| Crystal | Method | Remark | Activation barrier from the adsorbed reactant [eV] |
|---|---|---|---|
| CH<sub>3</sub>CCHC(ads) → CH<sub>2</sub>CCHC(ads) + H(ads) on CoSi<sub>2</sub>(110) with mixed Co/Si termination | optB88-vdW//rev-vdW-DF2 | the same calculation in rev-vdW-DF2 missed its lab check | 0.63 |